| formula | symmetry | system | theory | remark | result |
|---|---|---|---|---|---|
| Nb4AsP3 | No. 5 | - | LDA | doubtful: the average over energy may be far from the value at the Fermi level itself, and can even change the other way | near-Fermi-level density of states (DOS, window half-width ≈ 0.4 eV) 0.281 states/eV per atom |
| WVSe2Te2 | No. 187 | - | rVV10 | - | near-Fermi-level density of states (DOS, window half-width ≈ 0.4 eV) 0.315 states/eV per atom; spin polarisation in the vicinity of the Fermi level -25.19 %; maximum atom-resolved spin moment 0.873 Bohr magnetons |
| corundum-type Ti2O3 | R-3c | neutral O vacancy, 40-atom cell | r2SCAN | - | near-Fermi-level density of states (DOS, window half-width ≈ 0.4 eV) 0.419 states/eV per atom |
| Ti4CN3 | No. 166 | neutral vacancy on the Ti sublattice (VTi) (next to 3 C and 3 N), supercell size: 32 atoms | optB86b-vdW | - | near-Fermi-level density of states (DOS, window half-width ≈ 0.4 eV) 0.332 states/eV per atom |
| Ba2TiVO6 | P4/mmm | - | WC | - | near-Fermi-level density of states (DOS, window half-width ≈ 0.4 eV) 0.232 states/eV per atom; spin polarisation in the vicinity of the Fermi level 64.26 % |
| Li9Al4 | P-1 | Ga substituting for Al (site 1 of 2), 1 in 8 | PBE+D3 | - | near-Fermi-level density of states (DOS, window half-width ≈ 0.4 eV) 0.253 states/eV per atom |
| Zr2NbC2N | No. 164 | - | r2SCAN+SOC | - | near-Fermi-level density of states (DOS, window half-width ≈ 0.4 eV) 0.248 states/eV per atom |
| beryllium | No. 194 | neutral monovacancy (VBe), supercell size: 72 atoms | PBE+rVV10L | - | near-Fermi-level density of states (DOS, window half-width ≈ 0.4 eV) 0.092 states/eV per atom |
| Si8C7Ge | Pm | B substituting for Si (site 1 of 8), 1 in 16 | PBE | - | near-Fermi-level density of states (DOS, window half-width ≈ 0.4 eV) 0.015 states/eV per atom |
| Zr2Ta5C7 | P-1 | neutral C vacancy (site 1 of 4), 28-atom cell | r2SCAN | - | near-Fermi-level density of states (DOS, window half-width ≈ 0.4 eV) 0.283 states/eV per atom |
| SnSi2Ge3 | No. 156 | neutral Si-on-Ge antisite (SiGe) (next to 3 Si and 1 Sn), supercell size: 24 atoms | vdW-DF-C09 | - | near-Fermi-level density of states (DOS, window half-width ≈ 0.4 eV) 0.079 states/eV per atom |
| YCuAs2 | No. 129 | Si at the As position (SiAs) (8-fold site), sublattice concentration 1/16 | PBEsol | - | near-Fermi-level density of states (DOS, window half-width ≈ 0.4 eV) 0.213 states/eV per atom |
| MoRu | No. 187 | W at the Mo position (WMo), sublattice concentration 1/18 | r2SCAN+rVV10 | - | near-Fermi-level density of states (DOS, window half-width ≈ 0.4 eV) 0.880 states/eV per atom |
| Hf2Ta3Nb3C8 | No. 1 | neutral vacancy on the C sublattice (VC) (site 5 of 8), supercell size: 32 atoms | r2SCAN | - | near-Fermi-level density of states (DOS, window half-width ≈ 0.4 eV) 0.296 states/eV per atom |
| PbGe | No. 216 | - | r2SCAN | - | near-Fermi-level density of states (DOS, window half-width ≈ 0.4 eV) 0.145 states/eV per atom |
| Co3NiSi8 | No. 139 | neutral Si interstitial (Si_i), supercell size: 24 atoms | r2SCAN | - | near-Fermi-level density of states (DOS, window half-width ≈ 0.4 eV) 0.199 states/eV per atom |
| Sc2CuS3Se | P-6m2 | - | LDA | - | near-Fermi-level density of states (DOS, window half-width ≈ 0.4 eV) 0.326 states/eV per atom; maximum atom-resolved spin moment 0.000 Bohr magnetons |
| nickel | - | neutral monovacancy (VNi), supercell size: 27 atoms | PBEsol | - | near-Fermi-level density of states (DOS, window half-width ≈ 0.4 eV) 1.512 states/eV per atom; spin polarisation in the vicinity of the Fermi level -67.86 %; cell spin magnetic moment 16.51 Bohr magnetons; maximum atom-resolved spin moment 0.705 Bohr magnetons |
| HfTiTe4 | No. 164 | Ta at the Hf position (TaHf), sublattice concentration 1/4 | PBE+D3(BJ) | - | near-Fermi-level density of states (DOS, window half-width ≈ 0.4 eV) 0.428 states/eV per atom |
| IrPtGe2 | No. 31 | (100) facet, 7.3 Å thick film | LDA | - | near-Fermi-level density of states (DOS, window half-width ≈ 0.4 eV) 0.513 states/eV per atom |
| Ti2CN | P4/mmm | Nb substituting for Ti (next to 2 C and 4 N), 1 in 16 | r2SCAN | - | near-Fermi-level density of states (DOS, window half-width ≈ 0.4 eV) 0.303 states/eV per atom |
| Ag5Pb2O6 | No. 162 | In at the Ag position (InAg) (3-fold site), sublattice concentration 1/10 | PBE | doubtful: the average over energy may be far from the value at the Fermi level itself, and can even change the other way | near-Fermi-level density of states (DOS, window half-width ≈ 0.4 eV) 0.156 states/eV per atom |
| HfTiW4 | No. 216 | Nb at the W position (NbW), doped with 6.25% niobium | LAK | - | near-Fermi-level density of states (DOS, window half-width ≈ 0.4 eV) 0.440 states/eV per atom |
| AlRhCo2 | No. 47 | - | PBE | - | near-Fermi-level density of states (DOS, window half-width ≈ 0.4 eV) 1.351 states/eV per atom; spin polarisation in the vicinity of the Fermi level -27.85 %; maximum atom-resolved spin moment 1.014 Bohr magnetons |